Al₇InN₈ (Cm), rhenium incorporated on the indium sublattice, ordered alloy, chemical potentials referenced to the elemental phases by HSE06 (remark: a hybrid suits this metal reservoir poorly; not checked against measurements) => formation energy with Fermi level in mid gap 2.27 eV, most stable charge with Fermi level in mid gap 2 e, formation energy with Fermi level at valence band top (charge +4) -3.02 eV, formation energy with Fermi level at valence band top (charge +3) -2.88 eV, formation energy with Fermi level at valence band top (charge +2) -2.27 eV, formation energy with Fermi level at valence band top (charge +1) 0.06 eV
amorphous In-Ga-Zn-O (In:Ga:Zn = 1:3:6), O atom (bonded to 2 Ga and 1 Zn at 1.84 to 1.97 Å), pristine, quenched model 7 by LAK on r2SCAN geometries (remark: such values missed their lab check; a learned potential made the glass) => quadrupole coupling C_Q of ¹⁷O 4.90 MHz